| Formula | Space group | Method | Remark | Formation energy per atom [eV atom⁻¹] |
|---|---|---|---|---|
| rubidium potassium lithium antimonide (RbKLiSb) | P-6m2, #187 | SevenNet-l3i5 (machine-learned potential) | - | -0.47 |
| intermetallic Ca4RhGa3 | Pmm2, #25 | PET-MAD-S 1.6 (machine-learned potential) | - | -0.55 |
| chromium iron gallium nitride (Cr2FeGaN) | P4/mmm, #123 | HSE | doubtful: it includes the strain energy of another functional's geometry | 0.06 |
| intermetallic Sc3Ir2Mg3 | P-62m, #189 | MS-B86bl | - | -0.47 |
| Sc3Ti5N8 | R-3m | MACE-MPA-0 (machine-learned potential) | - | -1.85 |
| SbAsSe4 | P-1, #2 | r²SCAN+D3(BJ) | - | -0.16 |
| intermetallic Fe3InSn2 | P6/mmm, #191 | GGA-PBEsol | not the ground state | -0.04 |
| InGa2BSb4 | R3m, #160 | PET-OMat-S (machine-learned potential) | - | 0.15 |
| C14 TiCr2 | - | GGA-PBEsol | - | -0.10 |
| B6P5As | Cm, #8 | r²SCAN | - | -0.42 |
| Mo5SSe4Te5 | P3m1, #156 | HSE | doubtful: it includes the strain energy of another functional's geometry | -0.27 |
| cadmium zinc telluride (Cd3Zn5Te8) | R3m, #160 | r²SCAN | - | -0.55 |